compound & space group & case & theory & remark & substitutional energy [eV] \\
\hline
In2GaAl3As6 & P1 & Ge substituting for Ga, 1 in 4 & GGA-PBEsol & doubtful & 1.18 \\
LaBr$_2$ & - & Se at the Br position in a sheet, on 1 of 24 sublattice sites & SevenNet-0 (machine-learned potential) & - & -0.42 \\
Sc$_4$BiS$_2$ & P2$_1$/m & Sn at the Bi position, on 1 of 4 sublattice sites & PET-MAD-S 1.6 (machine-learned potential) & - & 0.04 \\
In2AlPSb2 & I-4m2 & Ge substituting for Al, 1 in 5 & r2SCAN+rVV10 & doubtful & 1.30 \\
Pd$_9$AgSn$_2$ & P4/mmm & Co at the Pd position (site 2 of 4), on 1 of 18 sublattice sites & r2SCAN meta-GGA & - & 0.81 \\
Sr3Ta4O12 & Im-3 & Zr substituting for Sr, 1 in 6 & r2SCAN meta-GGA & doubtful & 4.48 \\
Ti$_5$Nb$_3$CN$_7$ & Cm & Mo at the Nb position (site 2 of 2), on 1 of 6 sublattice sites & MACE-MPA-0 (machine-learned potential) & - & 1.22 \\
KSrRhH$_6$ & F$\bar{4}$3m & Pt at the Rh position, on 1 of 8 sublattice sites & WC & doubtful: it includes the strain energy of another functional's geometry & 0.55 \\
BaO$_6$Cl$_2$ & Fdd2 & S at the O position (site 2 of 3), on 1 of 24 sublattice sites & r2SCAN+D3(BJ) & doubtful: the cell isn't fully relaxed & 2.34 \\
Zr$_2$MnIr$_2$CuAl$_2$ & P$\bar{4}$m2 & Pt at the Ir position (site 1 of 2), on 1 of 8 sublattice sites & r2SCAN+rVV10 & - & -0.14 \\
sphalerite ZnSe & - & Ir at the Zn position, on 1 of 16 sublattice sites & GGA-PBEsol & - & 3.74 \\
Mg$_2$Pb$_5$S$_4$Se$_3$ & Cm & P at the Se position (site 2 of 3), on 1 of 9 sublattice sites & GGA-PBEsol & - & 1.91 \\
Cd$_5$Hg$_2$Te$_7$ & Cm & As at the Te position (site 3 of 7), on 1 of 21 sublattice sites & HSE06 hybrid DFT & - & 1.74 \\
Rb$_2$KMnF$_6$ & I4/m & S at the F position (4-fold site), on 1 of 18 sublattice sites & WC & doubtful: it includes the strain energy of another functional's geometry & 3.87 \\
Al$_5$B$_2$P$_2$As$_5$ & R3m & In at the Al position (site 2 of 5), on 1 of 15 sublattice sites & GGA-PBEsol & - & 0.85 \\
La$_2$CrAl$_3$ & P6$_3$/mmc & W at the Cr position, on 1 of 6 sublattice sites & r2SCAN+rVV10 & - & 0.71 \\
double perovskite Sr$_2$AlNbO$_6$ & - & Ir at the Nb position, on 1 of 4 sublattice sites & MACE-MPA-0+D3(BJ) (machine-learned potential) & - & 7.67 \\
Sr2AgGa3Al4 & P-4m2 & Cd substituting for Ag, 1 in 4 & PET-OMAD-S (machine-learned potential) & - & 0.16 \\
MgHg3Se2Te2 & Pmm2 & Cu substituting for Hg (next to 2 Se and 2 Te), 1 in 12 & GGA-PBEsol & - & 0.49 \\
HfZr$_2$S$_4$Se$_2$ & P3m1 & Lu at the Hf position, on 1 of 4 sublattice sites & MS0 & doubtful: it includes the strain energy of another functional's geometry & 0.30 \\
Nb$_2$CN & Cmc2$_1$ & S at the N position, on 1 of 8 sublattice sites & HSE06 hybrid DFT & - & 0.71 \\
Mo$_4$NiCuAl$_{10}$ & Pmmm & Zn at the Al position (next to 6 Al, 2 Cu and 4 Mo), on 1 of 20 sublattice sites & GGA-PBEsol & - & 0.69 \\
Al$_3$P$_2$As & P$\bar{4}$m2 & Pb at the Al position (site 4 of 4), on 1 of 24 sublattice sites & DFT-LDA & doubtful: it includes the strain energy of another functional's geometry & 2.16 \\
Pd$_3$InAs & P1 & Ag at the In position (site 1 of 2), on 1 of 6 sublattice sites & GGA-PBEsol & - & 1.22 \\